reaction Zr(CH3O)(MeCp)2(CH3)* + H* → Zr(CH3O)(MeCp)(CH3)* + MeCpH* on Al-terminated D023-ZrAl3(110), MeCpH: 1-methylcyclopentadiene by harmonic transition-state theory on RPBE//rev-vdW-DF2 (remark: the path may rise further; only an estimate, as no saddle converged) => log10 of the forward rate coefficient in s⁻¹ per surface site at 200 °C, for unit coverages of the reactants -6.8, log10 of the forward rate coefficient in s⁻¹ per surface site at 300 °C, for unit coverages of the reactants -3.2, log10 of the forward rate coefficient in s⁻¹ per surface site at 400 °C, for unit coverages of the reactants -0.8, log10 kb (s⁻¹ per site, unit coverages) at 300 °C -4.5
reaction RhO(Cp)* → RhO* + (Cp)* on Rh(100) by harmonic transition-state theory on optB88-vdW//rev-vdW-DF2 (remark: the same calculation in rev-vdW-DF2 missed its lab check on barriers; a bond is so stretched that an adsorbate may be little more than its pieces) => log10 of the rate constant of the forward reaction in s⁻¹ at 200 °C 5.8, log10 of the rate constant of the forward reaction in s⁻¹ at 300 °C 7.0, log10 of the rate constant of the forward reaction in s⁻¹ at 400 °C 7.8
the reaction Ir(CH2CHCH2)(CO)3* → Ir(CO)3* + CH2CHCH2* on Ir(111) precovered with 3.1 CH2CHCH2 per nm², 1.61 nm² cell by harmonic transition-state theory on rev-vdW-DF2 (remark: this method missed its lab check on clean surfaces' barriers; a bond is so stretched that an adsorbate may be little more than its pieces; a ligand is bound by another atom than usual; the barrier may be far too high, as the path may not begin at the reactant's lowest pose; may be too fast, as any rise to the separated fragments isn't counted) => log10 of the rate constant of the forward reaction in s⁻¹ at 200 °C 5.8, log10 of the rate constant of the forward reaction in s⁻¹ at 300 °C 7.2, log10 of the rate constant of the forward reaction in s⁻¹ at 400 °C 8.2
reaction Al(CH3)(Cp)* → Al(Cp)* + CH3* on Al/Cu-terminated θ-CuAl2(101) by harmonic transition-state theory on rev-vdW-DF2 (remark: this method missed its lab check on barriers) => log10 of the rate constant of the forward reaction in s⁻¹ at 200 °C 5.8, log10 of the rate constant of the forward reaction in s⁻¹ at 300 °C 6.9, log10 of the rate constant of the forward reaction in s⁻¹ at 400 °C 7.7, log10 kb (s⁻¹ per site, unit coverages) at 300 °C 6.0
reaction Ru(MeCp)2* → Ru(MeCp)* + (MeCp)* on Ru(0001) precovered with 1.3 (MeCp) per nm², supercell area of 1.59 nm² by harmonic transition-state theory on r2SCAN+rVV10//rev-vdW-DF2 (remark: the same calculation in rev-vdW-DF2 missed its lab check on clean surfaces' barriers; DFT didn't follow the whole path; may be too fast, as any rise to the separated fragments isn't counted) => log10 of the rate constant of the forward reaction in s⁻¹ at 200 °C -2.5, log10 of the rate constant of the forward reaction in s⁻¹ at 300 °C 0.3, log10 of the rate constant of the forward reaction in s⁻¹ at 400 °C 2.2, log10 of the reactive uptake coefficient at 300 °C, excluding site blocking by the layer -5.5
the reaction Al(CH3)2Cl* → Al(CH3)Cl* + CH3* on Al-terminated NiAl(100) by harmonic transition-state theory on RPBE//rev-vdW-DF2 (remark: it probably has a faster way to split) => log10 of the rate constant of the forward reaction in s⁻¹ at 200 °C 12.4, log10 of the rate constant of the forward reaction in s⁻¹ at 300 °C 12.4, log10 of the rate constant of the forward reaction in s⁻¹ at 400 °C 12.4, log10 kb (s⁻¹ per site, unit coverages) at 300 °C 6.4, log10 of the reactive uptake coefficient per gas-surface collision at T = 300 °C 0.0
step Si3H8* → SiH3SiH2* + SiH3* on the (131) surface of C54-TiSi2 (a < b < c) with Si/Ti termination by harmonic transition-state theory on rev-vdW-DF2 (remark: this method missed its lab check on barriers; it probably has a faster way to split; only an estimate, as no saddle converged) => log10 of the rate constant of the forward reaction in s⁻¹ at 200 °C 12.0, log10 of the rate constant of the forward reaction in s⁻¹ at 300 °C 12.1, log10 of the rate constant of the forward reaction in s⁻¹ at 400 °C 12.2, log10 of the reactive uptake coefficient per gas-surface collision at T = 300 °C 0.0
H-elimination step Mo((CH3)3CN)2(N(CH3)2)2* → Mo((CH3)3CN)2(CH3NCH2)(N(CH3)2)* + H* on an Mo(321) surface carrying 5.4 Si atoms nm⁻², supercell area of 1.67 nm² by harmonic transition-state theory on rev-vdW-DF2 (remark: this method missed its lab check on clean surfaces' barriers; may be too fast, as any rise to the separated fragments isn't counted) => log10 of the rate constant of the forward reaction in s⁻¹ at 200 °C 9.2, log10 of the rate constant of the forward reaction in s⁻¹ at 300 °C 10.0, log10 of the rate constant of the forward reaction in s⁻¹ at 400 °C 10.6, log10 of the reactive uptake coefficient per gas-surface collision at T = 300 °C 0.0
reaction SiIN(C(CH3)(NCH3))(CH3)* → Me-amd* + SiI* on Sc/Si-terminated ScSi(010) (axes c < a < b), Me-amd: N,N'-dimethylacetamidinate by harmonic transition-state theory on r2SCAN+rVV10//rev-vdW-DF2 (remark: the same calculation in rev-vdW-DF2 missed its lab check on barriers; the path may rise further; the barrier may be far too high, as the path may not begin at the reactant's lowest pose; only an estimate, as no saddle converged; further bonds break past the saddle) => log10 of the rate constant of the forward reaction in s⁻¹ at 200 °C -1.2, log10 of the rate constant of the forward reaction in s⁻¹ at 300 °C 1.2, log10 of the rate constant of the forward reaction in s⁻¹ at 400 °C 2.9, log10 kb (s⁻¹ per site, unit coverages) at 300 °C -12.8
the reaction SiI3CH3* → CH3* + SiI3* on Si-terminated ZrSi2(021) (axes c < a < b) by harmonic transition-state theory on r2SCAN+rVV10//rev-vdW-DF2 (remark: the same calculation in rev-vdW-DF2 missed its lab check on barriers; the path may rise further; only an estimate, as no saddle converged; further bonds break past the saddle) => log10 of the rate constant of the forward reaction in s⁻¹ at 200 °C 10.1, log10 of the rate constant of the forward reaction in s⁻¹ at 300 °C 10.6, log10 of the rate constant of the forward reaction in s⁻¹ at 400 °C 10.9, log10 kb (s⁻¹ per site, unit coverages) at 300 °C -1.1, log10 of the reactive uptake coefficient per gas-surface collision at T = 300 °C -0.7
SiF3I* → SiF2I* + F* on Co/Si-terminated CoSi2(110) by harmonic transition-state theory on rev-vdW-DF2 (remark: this method missed its lab check on barriers; the path may rise further; only an estimate, as no saddle converged) => log10 of the rate constant of the forward reaction in s⁻¹ at 200 °C 8.9, log10 of the rate constant of the forward reaction in s⁻¹ at 300 °C 9.5, log10 of the rate constant of the forward reaction in s⁻¹ at 400 °C 9.9, log10 kb (s⁻¹ per site, unit coverages) at 300 °C 2.0, log10 of the reactive uptake coefficient per gas-surface collision at T = 300 °C -2.7
W(110) surface reaction step Al(CH3)3(s) + WO2Cl2(s) → Al(CH3)3Cl(s) + WO2Cl(s), with (s) denoting an adsorbed surface species by harmonic transition-state theory on r2SCAN+rVV10//rev-vdW-DF2 (remark: the same calculation in rev-vdW-DF2 missed its lab check on barriers; a pose with a barely broken bond is lower; close to its periodic image, so may depend on the cell's size; only an estimate, as no saddle converged; further bonds break past the saddle) => log10 of the forward rate coefficient in s⁻¹ per surface site at 200 °C, for unit coverages of the reactants -6.3, log10 of the forward rate coefficient in s⁻¹ per surface site at 300 °C, for unit coverages of the reactants -2.9, log10 of the forward rate coefficient in s⁻¹ per surface site at 400 °C, for unit coverages of the reactants -0.5
Ti(CH2)Cl3* fragmentation step giving TiCl3* + CH2* on a Ti5Si3(0001) slab with an Si/Ti mixed termination by harmonic transition-state theory on r2SCAN+rVV10//rev-vdW-DF2 (remark: the same calculation in rev-vdW-DF2 missed its lab check on barriers; run without spin, with rev-vdW-DF2's change with spin added; the program warned about an electronic state) => log10 of the rate constant of the forward reaction in s⁻¹ at 200 °C 11.5, log10 of the rate constant of the forward reaction in s⁻¹ at 300 °C 11.9, log10 of the rate constant of the forward reaction in s⁻¹ at 400 °C 12.1, log10 kb (s⁻¹ per site, unit coverages) at 300 °C -1.3
HCO_ads → CO_ads + H_ads on silicon-terminated Mo5Si3(110) by harmonic transition-state theory on rev-vdW-DF2 (remark: this method missed its lab check on barriers) => log10 of the rate constant of the forward reaction in s⁻¹ at 200 °C 6.2, log10 of the rate constant of the forward reaction in s⁻¹ at 300 °C 7.5, log10 of the rate constant of the forward reaction in s⁻¹ at 400 °C 8.4, log10 kb (s⁻¹ per site, unit coverages) at 300 °C 0.1
H–P bond cleavage in adsorbed PH on Pt(111), leaving H* and P* by harmonic transition-state theory on rev-vdW-DF2 (remark: this method missed its lab check on barriers; the saddle is mainly another motion than the bond's breaking) => log10 of the rate constant of the forward reaction in s⁻¹ at 200 °C 8.2, log10 of the rate constant of the forward reaction in s⁻¹ at 300 °C 9.1, log10 of the rate constant of the forward reaction in s⁻¹ at 400 °C 9.7, log10 kb (s⁻¹ per site, unit coverages) at 300 °C 4.1
reaction AlCpI* → AlI* + (Cp)* on Al-terminated Ni2Al3(10-11) by harmonic transition-state theory on RPBE//rev-vdW-DF2 (remark: the barrier may be far too high, as the top wasn't joined to the reactant; no saddle, as the path falls straight to the products) => log10 of the rate constant of the forward reaction in s⁻¹ at 200 °C 10.9, log10 of the rate constant of the forward reaction in s⁻¹ at 300 °C 11.3, log10 of the rate constant of the forward reaction in s⁻¹ at 400 °C 11.5, log10 kb (s⁻¹ per site, unit coverages) at 300 °C 4.4